Compound; Symmetry; System; Theory; Remark; Result
C2Cl6Zn; No. 14; pressure: 2 GPa; HSE06+D3; doubtful; hole mass (harmonic mean over directions) 1.768 m_e
BaLi2Al; No. 63; -; MACE-MPA-0 (machine-learned potential); -; volume 28.4 Å³ per atom
Y2CoCrO6; No. 148; -; PBEsol+SOC; -; "largest spin moment on one atom 2.533 μB; largest orbital moment on one atom, in size 0.024 μB"
UCdO4; Cmmm; +1.6% uniaxial strain along [001]; DFT-HSE06; -; computed smallest direct gap 3.886 eV